crystal & case & method & remark & quadrupole coupling C_Q of ⁶⁷Zn [MHz] & field-gradient asymmetry η \\
\hline
amorphous InGaZnO4 & Zn atom (bonded to 4 O; 3.71 Å from the defect) at an O vacancy (charge 0; the missing O was bonded to 3 In and 1 Zn; nearest metals In at 1.5 Å, In at 2.0 Å, In at 2.4 Å, Zn at 2.5 Å and Zn at 3.1 Å) & r2SCAN & such values missed their lab check; a learned potential made the glass & 21.2 & 0.57 \\